Computed values

CoNiAl$_3$ (Imm2, No. 44), (100)-plane biaxial strain: -0.5% / r²SCAN / volume: 12.8 Å³/atom
RuAuP (F-43m) / HSE (remark: doubtful: it includes the strain energy of another functional's geometry) / formation energy: 0.03 eV/atom
Mn$_3$Ir (Pm$\bar{3}$m, No. 221) / SevenNet-0 (machine-learned potential) (remark: doubtful: the cell is unstable against strain in DFT) / shear modulus (Hill average): 97.98 GPa / Young's modulus (Hill average): 270.2 GPa / elastic constant C11: 433.4 GPa / elastic constant C12: 340.3 GPa / elastic constant C44: 160.4 GPa / Poisson's ratio (Hill average): 0.379
URh2Pb2 (I4/mmm) / GGA-PBEsol / formation energy: 0.32 eV/atom
Ta$_3$Sc$_2$S$_6$ (R32, No. 155) / PET-MAD-S 1.6 (machine-learned potential) / lowest optical phonon at the zone centre (negative if imaginary): 127.6 cm⁻¹
MgLa$_3$O (Pm$\bar{3}$m, No. 221) / r²SCAN / lattice constant a: 5.123 Å / density: 5.645 g/cm³ / mean distance to the nearest neighbour: 2.774 Å / shortest distance from O to its first shell of neighbours: 2.561 Å / longest distance from O to its first shell of neighbours: 2.561 Å
Cs$_2$TaOCl$_5$ (I4mm, No. 107) / GW (G0W0 from HSE06) / theoretical band gap: 6.11 eV
Nb$_6$Pd$_7$ (R$\bar{3}$m, No. 166) / r²SCAN / lattice constant a: 5.189 Å / lattice constant c: 27.38 Å / density: 10.16 g/cm³ / mean distance to the nearest neighbour: 2.660 Å